Calculated properties

With r2SCAN, we obtain for the niobium manganese iron boride Nb₂MnFe₅B₂ [P4/mbm, tetragonal] a resistivity × MFP, worst axis of 21.6 ×10⁻¹⁶ Ω m². With r2SCAN, we obtain for the Pd-Ag compound PdAg₅ [Immm, orthorhombic] a resistivity × MFP, worst axis of 11.2 ×10⁻¹⁶ Ω m². Calculations on the Mn-Cu-Au compound MnCuAu₄ [P4/mmm, tetragonal] with r2SCAN yield a resistivity × MFP, worst axis of 16.8 ×10⁻¹⁶ Ω m². Calculations on the Cr-Ni compound Cr₃Ni [Cmmm, orthorhombic] with r2SCAN yield a resistivity × MFP, worst axis of 22.0 ×10⁻¹⁶ Ω m². With r2SCAN, we obtain for the Sm-Pd-Hg compound SmPdHg [P6̄2m, hexagonal] a resistivity × MFP, worst axis of 23.4 ×10⁻¹⁶ Ω m². Calculations on the Ag-Au-Zn compound AgAu₅Zn₆ [Immm, orthorhombic] with r2SCAN yield a resistivity × MFP, worst axis of 10.3 ×10⁻¹⁶ Ω m². Calculations on Sc2MoFe3 [P63/mmc] with r2SCAN yield a resistivity × MFP, worst axis of 23.0 ×10⁻¹⁶ Ω m². Calculations on the La-Zn-Sn compound LaZnSn₂ [P4/nmm, tetragonal] with r2SCAN yield a resistivity × MFP, worst axis of 34.9 ×10⁻¹⁶ Ω m².